gaseous SnF4(PMe3)⁻, doublet, anion of: tetrafluoro(trimethylphosphine)tin
functional: ωB97X-D3(BJ)
highest Hirshfeld spin population on one F atom: 0.11
Hirshfeld spin population on the trimethylphosphine ligand: 0.12

MoOF4···Si(OCH3)(OSiH3)3 reactant complex on the gas-phase pathway to MoO(CH3O)F3 + SiF(OSiH3)3, singlet; second reactant: a molecular model of a methoxy group; surface modeled: silica
functional: ωB97X-D3(BJ)
entropy at 298 K and 1 bar relative to the separated reactants: -202.2 J/(mol K)
total Hirshfeld charge on the first reactant's atoms: -0.04 e

TaC (space group No. 225), Ag diffusion via vacancies, on C's site, paired with a vacancy of C, rich limits set by the pure elements or spontaneous vacancies, ignoring other compounds
functional: RPBE on r²SCAN geometries
remark: the same calculation in r2SCAN missed its lab check; diffusion in real samples may be far faster
activation energy of diffusion with equilibrium vacancies (Ta-rich): 2.96 eV
activation energy of diffusion with equilibrium vacancies (C-rich): 3.37 eV

Gd-doped, O-deficient tetragonal HfO2 (P42/nmc) with Gd on 12.5% of cation sites and compensating vacancies on 3.12% of O sites, clamped to the polar phase's (111) plane at +2% biaxial strain, in its own lowest orientation, one quasi-random Hf28Gd4O62 cell
functional: r2SCAN meta-GGA
remark: not checked against measurements; the tetragonal cell is distorted, and is tetragonal only on average
mean optical permittivity: 4.60

Mo(CH3C(CH2)(CH3)N) adsorbed on Si-terminated tetragonal MoSi2(112)
functional: RPBE//rev-vdW-DF2
remark: the same calculation in rev-vdW-DF2 missed its lab check
formation energy (against Mo(s), CH4(g), NH3(g) and H2(g)): 3.83 eV

amorphous In-Ga-Zn oxide (In:Ga:Zn = 1:3:6), Zn atom (bonded to 3 O and 1 H; to 3 O without the defect; 1.91 Å from the defect) at interstitial H (charge -1; as H on metal; nearest metals Ga at 1.6 Å, Zn at 1.9 Å, Zn at 2.6 Å, Ga at 2.7 Å and Ga at 3.1 Å)
functional: LAK on r²SCAN geometries
remark: such values missed their lab check; a learned potential made the glass; usually not the lowest form at this charge
quadrupole coupling C_Q of ⁶⁷Zn: 43.0 MHz

surface reaction CH2CCCH2CHC(ads) + O(ads) → CH2CCCHCHC(ads) + OH(ads) on Ir(211)
functional: rev-vdW-DF2
remark: this method missed its lab check
activation barrier from the separately adsorbed reactants: 1.19 eV

fivefold site of ScF3(100), reaction Sc* + F* + CH4(g) → Sc(CH3)* + HF(g) at a top Sc atom (originally bonded to 5 F), 1.62 nm² cell
functional: r²SCAN+rVV10
remark: not checked against measurements; a state may be metastable
reaction energy of the ligand's uptake: 2.87 eV